First-principles data

- CdSiN2 (space group Pna21): GW (G0W0@r2SCAN) calculated smallest direct band-gap energy E_g,dir 3.58 eV, renormalisation factor Z at the valence-band maximum 0.78, Z(CBM) 0.82, calculated band gap with SOC 3.02 eV, calculated smallest direct gap including spin–orbit coupling (SOC) 3.58 eV
- Ba5RhIn (space group C2/c): r2SCAN calculated band-gap energy 0.00 eV
- Zr5SbAs2 (space group I4/mcm): r2SCAN formation energy per atom -1.06 eV per atom
- SrCaMgSbAs (space group Cmc21, no. 36): r2SCAN+rVV10 effective mass of holes in the b direction 0.31 m₀, hole effective mass along the a axis 0.86 m₀, hole effective mass along the c axis 1.1 m₀
- V3Cr2B6 (space group Cmmm, no. 65): r2SCAN dip position in the reflection spectrum 460 nm, reflectance at the dip 45 %
- Pr3Si2S8Cl (space group C2/c): HSE06 (remark: 4f levels left out) calculated band-gap energy 3.75 eV
- C10H18O4Sn2 (space group P-1, no. 2): r2SCAN+rVV10 formation energy relative to the convex hull 236 meV/atom, cohesive energy 4.32 eV per atom, ρ 2.15 g/cm^3, formation energy with SOC -0.279 eV per atom
- Nb2Rh9Cu (space group P4/mmm, no. 123): r2SCAN Re ε_r at 633 nm wavelength -7.2, imaginary part of the dielectric function at 633 nm 39
- Rb2Au2ZrSe4 (space group C222, no. 21): r2SCAN+rVV10 average Bader volume of Rb 28.0 Å^3, average Bader volume of Au 26.6 Å^3, average Bader volume of Zr 14.4 Å^3, average Bader volume of Se 33.3 Å^3
- AgSnSbS4 (space group Imma, no. 74): r2SCAN average Bader volume of Ag 23.4 Å^3, average Bader volume of Sn 15.2 Å^3, average Bader volume of Sb 20.3 Å^3, average Bader volume of S 27.2 Å^3
- Rb2BaHg2Se4 (space group C2/m, no. 12): r2SCAN+rVV10 formation energy relative to the convex hull 15 meV/atom, cohesive energy 2.95 eV per atom, ρ 5.79 g/cm^3, formation energy with SOC -1.160 eV per atom
- CaBi2OsO8 (space group P2/m, no. 10): r2SCAN formation energy per atom -1.46 eV per atom
- CsNaF3 (space group C2/m, no. 12): r2SCAN atomic volume 19.4 Å³/atom
- SrCoZn (space group Imma, no. 74): r2SCAN volume-normalised absorption cross-section of a small spherical particle in water over 400–700 nm 19 μm²/μm³, volume-normalised absorption cross-section of a small spherical particle in water over 700–1350 nm 6.4 μm²/μm³
- Na3Mn2ScSe6 (space group C2/m, no. 12): r2SCAN net magnetization 0.67 μ_B/atom
- Y2RhCuGa4 (space group Amm2): r2SCAN B_0 103 GPa
- Ca(OH)I·4H2O (space group P-1, no. 2): r2SCAN+rVV10 effective mass of electrons in the layer plane 0.38 m₀, conduction-band density-of-states effective mass 0.40 m₀, N_c at room temperature 6.3e+18 cm^-3, energy distance from the lowest conduction band to the next 1.41 eV, hole effective mass 1.6 m₀, hole mass m_h along the layers 1.1 m₀
- Sr3ZnCoO6 (space group P-1, no. 2): r2SCAN+U m_e* (16° from [110]) 6.8 m₀, m_e* (3° from [1−10]) 28 m₀
- Ca2GaGe3 (space group Cm, no. 8): r2SCAN nearest-neighbour bond length d(Ga–Ge) 2.56 Å, nearest-neighbour Ge–Ge distance 2.63 Å, nearest-neighbour bond length d(Ca–Ge) 3.10 Å
- CsBrCl (space group I4/mmm, no. 139): r2SCAN + spin-orbit coupling hole-band spin splitting 0.00 meV, valence-band linear Rashba/Dresselhaus spin-splitting coefficient 0.00 eV Å, CB spin splitting 0.00 meV, conduction-band spin-splitting coefficient α 0.00 eV Å
- Fr2Li3I5 (space group C2/m): r2SCAN+rVV10 average QTAIM charge of Fr 0.82 e, average QTAIM charge of Li 0.90 e, average QTAIM charge of I -0.87 e
- CuCoFeF6 (space group P42nm, no. 102): r2SCAN+U conduction-band density-of-states effective mass 5.3 m₀, N_c at room temperature 3e+20 cm^-3, energy offset of the next same-spin conduction band 0.00 eV, energy distance to the bottom of the conduction band of opposite spin 2.40 eV, hole effective mass 11 m₀, density of states effective mass of holes 12 m₀
- ZrIr6Zn5 (space group Cmmm, no. 65), Ir-193 Mossbauer data: r2SCAN mean IS (vs. metallic Ir) -0.78 mm/s
- AgTeS2 (space group Pmn21): HSE06 calculated band gap with SOC 0.00 eV